Calculated properties

r²SCAN predicts that P solute atom at the Σ3 (111) symmetric tilt grain boundary about [1-10] in fcc Rh (solute swapped for a Rh atom 2.2 Å from the plane of the boundary, one per 0.75 nm² of boundary area) (remark: this method missed its lab check) has a segregation energy from a substitutional site in bulk Rh (negative if bound) of -0.07 eV.
GGA-PBEsol gives Cl at the Rh(111)/TiN(111) coincidence interface with N-terminated TiN (areal solute density 1/1.00 nm⁻², commensurate 16:13 surface cells, θ = 13.9°, ε(TiN) = -0.4%, -0.4%) (remark: not checked against measurements; an idealized interface, with no sites tried inside the TiN) a segregation energy from a substitutional site in bulk Rh (negative if bound) (most stable site) of -1.36 eV.
r²SCAN predicts that Mn segregant at the coincidence interface between Rh(111) and β-Si3N4(0001) (solute occupying the most open Rh site, one per 1.56 nm², surface cells matched 25:3, rotated by 30°, Si3N4 strained 2% and 2%) (remark: not checked against measurements; an idealized interface, with no sites tried inside the Si3N4) has a segregation energy from a substitutional site in bulk Rh (negative if bound) of -0.41 eV.